First-principles data

- BiAg2GaS4 (I-4): LDA E_f -0.37 eV per atom